Simulation summary

formula & symmetry & system & theory & remark & result & experiment \\
\hline
Ca5As3H & P63/mcm & - & PET-OMAD-S (machine-learned potential) & - & formation energy from the elements -1.14 eV/atom & - \\
AlB$_{3}$N$_{3}$Sb & Pmm2 & - & r²SCAN+D3(BJ) & doubtful: it includes the strain energy of another functional's geometry & formation energy from the elements -0.22 eV/atom & - \\
Si$_{2}$CN$_{4}$ & Aea2 & +3.6% biaxial strain parallel to (001), zero out-of-plane strain & MACE-MPA-0 (machine-learned potential) & - & total energy per atom referenced to zero strain 47.22 meV per atom; mean biaxial stress (tension positive) 14.19 GPa & - \\
NbMoRuCo & Pmmm & -1% biaxial strain in the (100) plane & DFT-PBEsol & - & average volume per atom 13.9 Å³/atom & - \\
Cu$_{3}$Zn & Pm-3m & - & r²SCAN+rVV10 & doubtful & DOS within ~0.2 eV of E$_{F}$ 0.267 states/eV per atom & - \\
PtPdSi & F-43m & under uniaxial strain of +1.5% in the [001] direction & DFT-PBE & doubtful & DOS within ~0.2 eV of E$_{F}$ 1.175 states/eV per atom; Fermi velocity averaged over the Fermi surface 3.368 10⁵ m/s; total energy per atom referenced to zero strain -4.784 meV per atom; uniaxial tensile stress (negative in compression) 23.88 GPa & - \\
LiPtGa$_{2}$ & Fm-3m & - & PW91 & - & DOS within ~0.2 eV of E$_{F}$ 0.231 states/eV per atom; Fermi velocity averaged over the Fermi surface 10.71 10⁵ m/s & - \\
Pb2ZrRuO6 & P4mm & at 8 GPa & MACE-MPA-0 (machine-learned potential) & - & H − H(Fm-3m) 40.52 meV per atom & - \\
Fe$_{6}$CoPt & P4/mmm & (001) biaxial strain, ε = +3% & DFT-PBEsol & - & lattice strain Δd/d$_{0}$ of the (001) planes -3.675 % & - \\
EuZn$_{2}$PAs & P3m1 & - & SevenNet-0 (machine-learned potential) & - & lowest ω$_{opt}$(Γ) (< 0 if imaginary) 65.97 cm^-1 & - \\
cubic GaSb & - & - & DFT-PBEsol & - & Vickers hardness (empirical model) 4.686 GPa; aggregate compressional wave velocity V$_{P}$ 4.100 km/s; polycrystalline shear wave velocity 2.362 km/s; Debye temperature Θ$_{D}$ from the average sound velocity 255.4 K & Knoop hardness 4.48 GPa (sphalerite, varies by 0.27 GPa with indenter orientation), longitudinal speed of sound 4.26 km/s (298 K), transverse speed of sound 2.52 km/s, Debye temperature 274 K (zincblende, 200 K, calorimetric) \\
hexagonal Fe$_{2}$Ge & - & - & DFT-PBEsol & - & unit cell dimension a 4.054 angstrom; lattice constant c 4.910 angstrom; density 8.759 g cm⁻³; mean nearest-neighbor separation 2.379 angstrom & a = 4.04 Å (NiAs type) \\
LaYO$_{3}$ & P3m1 & (10-10) biaxial strain, ε = -0.5% & DFT-PBEsol & without LO-TO splitting & ω$_{max}$(Γ) 494 cm^-1 & - \\
Lu$_{2}$Ni$_{12}$P$_{7}$ & P-6 & (0001) biaxial strain, ε = +4.5% & DFT-PBEsol & - & unit cell dimension a 9.316 angstrom; lattice constant c 3.431 angstrom; density 8.186 g cm⁻³; mean nearest-neighbor separation 2.316 angstrom; shortest Lu nearest-neighbour distance 2.823 angstrom; maximum first-shell Lu–neighbour separation r$_{max}$ 3.330 angstrom & - \\
SnSi$_{3}$ & R3m & (0001) biaxial strain, ε = +3% & DFT (LDA) & doubtful: the gap is so narrow that the bands may be crossed or inverted & calculated minimum vertical band gap 0.123 eV & - \\
Sc$_{2}$NbVAl$_{4}$Sb$_{4}$ & C222 & (010) biaxial strain, ε = -0.8% & DFT-PBEsol & - & DOS within ~0.4 eV of E$_{F}$ 0.540 states/eV per atom; total energy per atom referenced to zero strain 1.801 meV per atom; mean biaxial stress (tension positive) -1.808 GPa & - \\